Q: What does r²SCAN+rVV10 give for Cu₂ZnSI₂ (space group Cmc2₁)?
A: The mean Bader basin volume (Cu) is 15.7 Å³, the mean Bader basin volume (Zn) is 14.5 Å³, the mean Bader basin volume (S) is 25.2 Å³ and the mean Bader basin volume (I) is 37.0 Å³.

Q: What does DFT-r2SCAN give for In₇Ga₅ (space group Pmm2)?
A: The mean Bader basin volume (In) is 24.5 Å³ and the mean Bader basin volume (Ga) is 20.7 Å³.

Task: estimate the DFT-r2SCAN result for Ti6Rh2N (space group P21/c).
Answer: mean Bader basin volume (Ti) 11.5 Å³, mean Bader basin volume (Rh) 26.6 Å³ and mean Bader basin volume (N) 11.0 Å³

Q: What does r²SCAN+U give for RaNp₂F₁₁ (space group Ibam)?
A: The mean Bader basin volume (Ra) is 28.8 Å³, the mean Bader basin volume (Np) is 15.4 Å³ and the mean Bader basin volume (F) is 16.6 Å³.

Q: What does r²SCAN+rVV10 give for La₆GeS₄ (space group Cmcm)?
A: The mean Bader basin volume (La) is 25.2 Å³, the mean Bader basin volume (Ge) is 38.4 Å³ and the mean Bader basin volume (S) is 27.8 Å³.

Task: estimate the DFT-r2SCAN result for La₂Au₄GaSi₃ (space group P4̄m2).
Answer: mean Bader basin volume (La) 21.5 Å³, mean Bader basin volume (Au) 23.6 Å³, mean Bader basin volume (Ga) 14.9 Å³ and mean Bader basin volume (Si) 15.6 Å³

Q: What does r²SCAN+U give for SrMnF₅ (space group C2/c)?
A: The mean Bader basin volume (Sr) is 17.1 Å³, the mean Bader basin volume (Mn) is 7.6 Å³ and the mean Bader basin volume (F) is 16.7 Å³.

Q: What does DFT-r2SCAN give for Ti₂Zn₅Sn (space group Pbam)?
A: The mean Bader basin volume (Ti) is 11.4 Å³, the mean Bader basin volume (Zn) is 15.9 Å³ and the mean Bader basin volume (Sn) is 22.4 Å³.